| Crystal | Symmetry | Functional | Result |
|---|---|---|---|
| PtTiGe | No. 215 | PET-OMat-S (machine-learned potential) | G_H 41.37 GPa; E_VRH 112.1 GPa; maximum zone-centre phonon frequency ω_max of the modelled cell 341.6 cm-1; energy relative to the F-43m ordering 245.8 meV atom⁻¹; Voigt-Reuss-Hill Poisson ratio ν_VRH 0.355; v_L (polycrystal) 4.452 km s⁻¹ |
| Ga3PAs2 | P-3m1 | PET-OMat-S (machine-learned potential) | elastic stiffness c44 27.81 GPa; Voigt-Reuss-Hill Poisson ratio ν_VRH 0.358; v_L (polycrystal) 4.285 km s⁻¹; transverse wave speed c_T in a polycrystalline solid 2.016 km s⁻¹; Debye temperature (elastic) 254.1 K |